- YCuBi2 intermetallic (P4/nmm): BLYP (remark: doubtful) electronic DOS in a window of about ±0.2 eV centered on the Fermi energy 0.334 states/eV per atom
- CrRh8 (I4/mmm): vdW-DF-C09 electronic DOS in a window of about ±0.2 eV centered on the Fermi energy 1.021 states/eV per atom